Within PET-OMat-S (machine-learned potential), Ni5GeGa [P4/mmm, #123] is found to have a G_Hill of 56.08 GPa, a VRH Young's modulus of 150.5 GPa, an elastic stiffness constant C11 of 215.4 GPa, an elastic stiffness constant C12 of 114.8 GPa, an elastic stiffness constant C13 of 145.6 GPa and an elastic stiffness constant C33 of 182.7 GPa. Mg4N2BrI [R-3m, #166] was studied in PET-MAD-S 1.6 (machine-learned potential), where its G_Hill equals 49.61 GPa, its VRH Young's modulus equals 121.4 GPa, its elastic stiffness constant C11 equals 185.8 GPa, its elastic stiffness constant C12 equals 39.41 GPa, its elastic stiffness constant C13 equals 18.59 GPa and its elastic stiffness constant C33 equals 143.8 GPa. Ag2CuAl4 [P4/mmm] was studied in PET-MAD-S 1.6 (machine-learned potential), where its G_Hill equals 29.09 GPa, its VRH Young's modulus equals 79.49 GPa, its elastic stiffness constant C11 equals 160.9 GPa, its elastic stiffness constant C12 equals 46.67 GPa, its elastic stiffness constant C13 equals 89.73 GPa and its elastic stiffness constant C33 equals 117.7 GPa. Within PET-OMat-S (machine-learned potential), Ni2Ga2Sn [P-3m1, #164] is found to have a G_Hill of 42.21 GPa, a VRH Young's modulus of 111.8 GPa, an elastic stiffness constant C11 of 155.6 GPa, an elastic stiffness constant C12 of 83.04 GPa, an elastic stiffness constant C13 of 64.37 GPa and an elastic stiffness constant C33 of 226.5 GPa. RbLiPtF6 [P312, #149] was studied in DFT (PBEsol), where its G_Hill equals 11.39 GPa, its VRH Young's modulus equals 29.85 GPa, its elastic stiffness constant C11 equals 40.89 GPa, its elastic stiffness constant C12 equals 18.32 GPa and its elastic stiffness constant C13 equals 18.86 GPa. Within PET-OMAD-S (machine-learned potential), CuHg2AlSe4 [I-42m] is found to have a G_Hill of 18.77 GPa, a VRH Young's modulus of 50.89 GPa, an elastic stiffness constant C11 of 72.48 GPa, an elastic stiffness constant C12 of 50.29 GPa, an elastic stiffness constant C13 of 51.80 GPa and an elastic stiffness constant C33 of 75.81 GPa. Within PET-OMat-S (machine-learned potential), LiAgAl2Te2Se2 [C2, #5] is found to have a G_Hill of 16.60 GPa, a VRH Young's modulus of 43.57 GPa, a highest Γ-point phonon frequency of the simulation cell of 376.0 cm^-1, an enthalpy of mixing ΔH_mix from the I-42m end members LiAgAl2Se4 and LiAgAl2Te4 of 6.292 meV per atom, a Poisson's ratio (Voigt–Reuss–Hill average) of 0.313 and a polycrystalline longitudinal elastic wave velocity vl of 3.711 km s⁻¹. Within DFT (PBEsol), BaAl2Te4 [I422, #97] is found to have a G_Hill of 15.96 GPa, a VRH Young's modulus of 39.70 GPa, an elastic stiffness constant C11 of 38.42 GPa, an elastic stiffness constant C12 of 16.34 GPa and an elastic stiffness constant C13 of 16.20 GPa. Y2InS [R-3m, #166] was studied in PET-OMat-S (machine-learned potential), where its G_Hill equals 33.12 GPa, its VRH Young's modulus equals 84.94 GPa, its elastic stiffness constant C11 equals 107.9 GPa, its elastic stiffness constant C12 equals 31.05 GPa, its elastic stiffness constant C13 equals 54.01 GPa and its elastic stiffness constant C33 equals 92.06 GPa. Na2SrSiO4 [I-42m, #121] was studied in SevenNet-l3i5 (machine-learned potential), where its G_Hill equals 24.54 GPa, its VRH Young's modulus equals 65.73 GPa, its elastic stiffness constant C11 equals 142.1 GPa, its elastic stiffness constant C12 equals 4.62 GPa, its elastic stiffness constant C13 equals 52.95 GPa and its elastic stiffness constant C33 equals 108.8 GPa. Within PET-OMat-S (machine-learned potential), Ta3Ni [P4/mmm, #123] is found to have a G_Hill of 43.85 GPa, a VRH Young's modulus of 122.3 GPa, an elastic stiffness constant C11 of 237.4 GPa, an elastic stiffness constant C12 of 206.5 GPa, an elastic stiffness constant C13 of 144.9 GPa and an elastic stiffness constant C33 of 271.1 GPa. Mg2BeHgZn2Te3S3 [P1] was studied in PET-OMAD-S (machine-learned potential), where its G_Hill equals 20.93 GPa, its VRH Young's modulus equals 55.46 GPa, its highest Γ-point phonon frequency of the simulation cell equals 516.5 cm^-1, its enthalpy of mixing ΔH_mix from the C2 end members Mg2BeHgZn2Te6 and Mg2BeHgZn2S6 equals 34.94 meV per atom, its Poisson's ratio (Voigt–Reuss–Hill average) equals 0.325 and its polycrystalline longitudinal elastic wave velocity vl equals 4.049 km s⁻¹. Within PET-OMAD-S (machine-learned potential), Al4GaNAs4 [I-4, #82] is found to have a G_Hill of 45.75 GPa, a VRH Young's modulus of 116.1 GPa, an elastic stiffness constant C11 of 133.9 GPa, an elastic stiffness constant C12 of 52.37 GPa, an elastic stiffness constant C13 of 64.33 GPa and an elastic stiffness constant C33 of 123.8 GPa. Within PET-OMAD-S (machine-learned potential), In4BP5 [R3m] is found to have a G_Hill of 27.26 GPa, a VRH Young's modulus of 72.47 GPa, an elastic stiffness constant C11 of 97.57 GPa, an elastic stiffness constant C12 of 56.29 GPa, an elastic stiffness constant C13 of 45.81 GPa and an elastic stiffness constant C33 of 153.7 GPa. Ta4Mo3Pt [Pmmm, #47] was studied in MACE-MPA-0 (machine-learned potential), where its G_Hill equals 90.09 GPa, its VRH Young's modulus equals 242.3 GPa, its highest Γ-point phonon frequency of the simulation cell equals 223.4 cm^-1, its Poisson's ratio (Voigt–Reuss–Hill average) equals 0.345, its polycrystalline longitudinal elastic wave velocity vl equals 5.058 km s⁻¹ and its transverse elastic wave velocity in the polycrystal equals 2.463 km s⁻¹. In4AlP3As2 [R3m, #160] was studied in PET-MAD-S 1.6 (machine-learned potential), where its G_Hill equals 30.26 GPa, its VRH Young's modulus equals 78.41 GPa, its elastic stiffness constant C11 equals 109.5 GPa, its elastic stiffness constant C12 equals 44.39 GPa, its elastic stiffness constant C13 equals 35.86 GPa and its elastic stiffness constant C33 equals 124.5 GPa. Within SevenNet-0 (machine-learned potential), Mg2CdNi3Zn2 [Immm, #71] is found to have a G_Hill of 22.08 GPa, a VRH Young's modulus of 61.74 GPa, a Poisson's ratio (Voigt–Reuss–Hill average) of 0.398, a polycrystalline longitudinal elastic wave velocity vl of 4.386 km s⁻¹, a transverse elastic wave velocity in the polycrystal of 1.804 km s⁻¹ and a Debye characteristic temperature from elastic data of 250.3 K. Within PET-OMAD-S (machine-learned potential), Cu2P [Fm-3m, #225] is found to have a G_Hill of 48.28 GPa, a VRH Young's modulus of 128.6 GPa, an elastic stiffness constant C11 of 177.0 GPa, an elastic stiffness constant C12 of 102.2 GPa, an elastic stiffness constant C44 of 57.25 GPa and a Poisson's ratio (Voigt–Reuss–Hill average) of 0.331. Al4Se3Po2 [C2/m, #12] was studied in PET-MAD-S 1.6 (machine-learned potential), where its G_Hill equals 29.60 GPa, its VRH Young's modulus equals 75.38 GPa, its Poisson's ratio (Voigt–Reuss–Hill average) equals 0.273, its polycrystalline longitudinal elastic wave velocity vl equals 3.974 km s⁻¹, its transverse elastic wave velocity in the polycrystal equals 2.220 km s⁻¹ and its Debye characteristic temperature from elastic data equals 257.1 K. CuCdAlS3 [Cm, #8] was studied in DFT (PBEsol), where its G_Hill equals 27.20 GPa, its VRH Young's modulus equals 73.12 GPa, its Poisson's ratio (Voigt–Reuss–Hill average) equals 0.344, its polycrystalline longitudinal elastic wave velocity vl equals 5.264 km s⁻¹ and its transverse elastic wave velocity in the polycrystal equals 2.566 km s⁻¹. Within MACE-MPA-0+D3(BJ) (machine-learned potential), Li2TeI3Br3 [Cm, #8] is found to have a G_Hill of 6.93 GPa, a VRH Young's modulus of 17.61 GPa, a highest Γ-point phonon frequency of the simulation cell of 266.3 cm^-1, an enthalpy of mixing ΔH_mix from the P-31m end members Li2TeI6 and Li2TeBr6 of 5.911 meV per atom and a Poisson's ratio (Voigt–Reuss–Hill average) of 0.271. Na3Ag3SbAs [R3m, #160] was studied in DFT (PBEsol), where its G_Hill equals 12.84 GPa, its VRH Young's modulus equals 33.93 GPa, its highest Γ-point phonon frequency of the simulation cell equals 244.4 cm^-1, its enthalpy of mixing ΔH_mix from the R-3m end members Na3Ag3Sb2 and Na3Ag3As2 equals 3.263 meV per atom, its Poisson's ratio (Voigt–Reuss–Hill average) equals 0.322 and its polycrystalline longitudinal elastic wave velocity vl equals 3.086 km s⁻¹. Hf5VPd4 [Cmmm, #65] was studied in MACE-MPA-0 (machine-learned potential), where its G_Hill equals 56.83 GPa, its VRH Young's modulus equals 148.9 GPa, its highest Γ-point phonon frequency of the simulation cell equals 168.4 cm^-1, its Poisson's ratio (Voigt–Reuss–Hill average) equals 0.310, its polycrystalline longitudinal elastic wave velocity vl equals 4.082 km s⁻¹ and its transverse elastic wave velocity in the polycrystal equals 2.141 km s⁻¹. Within PET-OMat-S (machine-learned potential), CaCu3Si [I4mm, #107] is found to have a G_Hill of 21.20 GPa, a VRH Young's modulus of 58.63 GPa, an elastic stiffness constant C11 of 143.1 GPa, an elastic stiffness constant C12 of 24.81 GPa, an elastic stiffness constant C13 of 79.55 GPa and an elastic stiffness constant C33 of 97.03 GPa.